First-principles data

formula	case	method	remark	stable charge across the gap of monolayer MoS2 [e]
an O dangling bond (backed by one Hf) with F in place of the O near the interface of amorphous HfO2 on monolayer MoS2	2.0 Å into the amorphous HfO2 from interface 1	HISS	one site in one model; shallow levels aren't counted	0.00